Simulation summary

compound  case  theory  remark  atomic binding energy to the surface, referenced to the atom in vacuum (positive if bound) [eV]
Cu/Ta(110) (single adatom)  no reaction with the surface  GGA-PBEsol  the same calculation in r2SCAN+rVV10 missed its lab check  3.99